- NiVSi (#62): MACE-MPA-0 (machine-learned potential) atomic volume 12.2 A^3/atom
- NbTaN (#8): MACE-MPA-0 (machine-learned potential) atomic volume 13.7 A^3/atom